Simulation summary

Ba2BiI (space group P4/mmm) by WC => incompressibility 31 GPa
Rb5RhSO2 (space group P4/mmm) by SevenNet-l3i5+D3(BJ) (machine-learned potential) => ΔH_f -0.93 eV per atom